First-principles data

r2SCAN0 run on cubic LiHfPdGa intermetallic [F-43m, #216] finished: calculated direct gap Eg,dir = 2.611 eV
PBEsol+SOC run on rhombohedral Zr2VIn3 intermetallic [R-3m, #166], fixed Zr2VAl3 cell finished: calculated bandgap energy = 0.00 eV